First-principles data

- K<sub>2</sub>MgHfSe<sub>4</sub> (space group P2/m): HSE06 calculated energy gap 1.8 eV
- C<sub>6</sub>H<sub>12</sub>N<sub>6</sub>O<sub>8</sub>Pt (space group P2<sub>1</sub>/c): r2SCAN+rVV10 cohesive energy with SOC 4.65 eV atom⁻¹
- K<sub>4</sub>CdAsP (space group R3m): r2SCAN+rVV10 electron effective mass 0.28 m₀
- C10H10N4O3 (space group C2): r2SCAN+rVV10 formation energy -0.2 eV atom⁻¹
- ordered GaAs<sub>0.25</sub>P<sub>0.75</sub> (space group P-43m): r²SCAN hydrostatic bulk modulus 83.6 GPa
- La<sub>3</sub>UO<sub>6</sub>Cl<sub>3</sub> (space group P6<sub>3</sub>/m): r2SCAN shifted to the HSE06 gap E<sub>onset</sub> (direct absorption, α = 1/μm) 3.37 eV, calculated absorption onset relative to the band gap 0.23 eV, E<sub>onset</sub> (direct absorption, α = 10/μm) 4.28 eV, α<sub>dir</sub>(589 nm) 0.00 per μm, ideal solar cell efficiency η (thickness L = 0.5 μm, direct absorption) 1.8 %
- Sr2ScZrO6 (space group C2/m): r²SCAN resistivity–mean free path product along the worst axis 34.4 ×10⁻¹⁶ Ω m², degree of spin polarization of the current -100 %
- KSb<sub>2</sub>(PO<sub>4</sub>)(SO<sub>4</sub>)<sub>2</sub> (space group P-1): r²SCAN 11 component of the elastic stiffness tensor in Voigt notation 93.1 GPa, 12 component of the elastic stiffness tensor in Voigt notation 17.3 GPa, 13 component of the elastic stiffness tensor in Voigt notation 24.0 GPa, 22 component of the elastic stiffness tensor in Voigt notation 41.5 GPa, 23 component of the elastic stiffness tensor in Voigt notation 16.2 GPa, 33 component of the elastic stiffness tensor in Voigt notation 47.2 GPa
- Ni3Sn-type MoRh<sub>3</sub>: r²SCAN imaginary part of the dielectric constant due to interband transitions at 0.5 eV 69, imaginary part of the dielectric constant due to interband transitions at 0.75 eV 60, imaginary part of the dielectric constant due to interband transitions at 1 eV 47, imaginary part of the dielectric constant due to interband transitions at 1.25 eV 47, imaginary part of the dielectric constant due to interband transitions at 1.5 eV 54, imaginary part of the dielectric constant due to interband transitions at 2 eV 57
- ordered IrSn<sub>0.75</sub>Ge<sub>0.25</sub> (space group Pm): r²SCAN imaginary part of the dielectric constant due to interband transitions at 3 eV 9.2, imaginary part of the dielectric constant due to interband transitions at 5 eV 11
- LaMg<sub>3</sub>Rh<sub>4</sub> (space group P4/mmm): r²SCAN volume 17 Å³ per atom
- AgCuIn<sub>2</sub>S<sub>4</sub> (space group I-42m): r2SCAN shifted to the HSE06 gap n(E ⊥ c) at 589 nm 2.63, refractive index n in the crystallographic c direction at λ = 589 nm 2.82
- CaY<sub>3</sub>In<sub>2</sub> (space group Pmma): r²SCAN formation energy -0.5 eV atom⁻¹
- Sc<sub>2</sub>Pd<sub>2</sub>Ge (space group C2/c): r²SCAN abs(C<sub>Q</sub>) for Pd 200 MHz, highest NQR transition frequency for Pd 56.6 MHz, electric field gradient V<sub>zz</sub> at Ge -2.89 ×10²¹ V/m², η<sub>Q</sub>(Ge) 0.48, abs(C<sub>Q</sub>) for Ge 13.7 MHz, highest NQR transition frequency for Ge 2.24 MHz
- Rh3Ir2Cu (space group P4/mmm): r²SCAN resistivity–mean free path product along the worst axis 7.08 ×10⁻¹⁶ Ω m²
- CuOsF6 (space group R-3): HSE06 calculated energy gap 0.5 eV
- PrB<sub>2</sub>O<sub>4</sub>Cl (space group P-1): r²SCAN 11 component of the elastic stiffness tensor in Voigt notation 241 GPa, 12 component of the elastic stiffness tensor in Voigt notation 69.2 GPa, 13 component of the elastic stiffness tensor in Voigt notation 24.3 GPa, 22 component of the elastic stiffness tensor in Voigt notation 196 GPa, 23 component of the elastic stiffness tensor in Voigt notation 34.0 GPa, 33 component of the elastic stiffness tensor in Voigt notation 112 GPa
- Lu4Os7Ge6 (space group Im-3m): r²SCAN formation energy -0.5 eV atom⁻¹
- B20 RhGe: r²SCAN average Bader volume of Rh 16.0 Å3, average Bader volume of Ge 13.5 Å3
- AuAsO2 (space group C2): r2SCAN+rVV10 conduction-band density-of-states effective mass 0.56 m₀, effective density of states in the conduction band at room temperature 1e+19 cm^-3, spacing of the two lowest CBs 1.98 eV, hole effective mass 0.34 m₀, effective hole mass for density of states calculations 0.99 m₀, N<sub>v</sub> at room temperature 2.5e+19 cm^-3
- CuCoMn4S8 (space group F-43m, #216): r²SCAN 11 component of the elastic stiffness tensor in Voigt notation 109 GPa, 12 component of the elastic stiffness tensor in Voigt notation 66.3 GPa, 44 component of the elastic stiffness tensor in Voigt notation 46.7 GPa
- Nb3Mn8Ga (space group P3m1): r²SCAN shear modulus 81.4 GPa, Young's modulus 187 GPa, ν 0.15, ρ 7.62 g/cm^3, hydrostatic bulk modulus 87.4 GPa, universal anisotropic index 0.11
- LaRu2AlC (space group Cmcm): r²SCAN shear modulus 55.2 GPa, Young's modulus 147 GPa, ν 0.33, ρ 7.52 g/cm^3, hydrostatic bulk modulus 145 GPa, universal anisotropic index 0.43
- CaY3Mg4 (space group P4/mmm): r²SCAN R(450 nm) 51 %, R(550 nm) 52 %, R(633 nm) 53 %, R(650 nm) 53 %